Simulation summary

With HISS+SOC, we obtain for Sc$_6$TeSe [#38] (ε$_{biax}$ = +1% in the (001) plane) (remark: doubtful: the average over energy may be far from the value at the Fermi level itself, and can even change the other way) a near-Fermi-level density of states (DOS, window half-width ≈ 0.2 eV) of 0.804 states/eV per atom.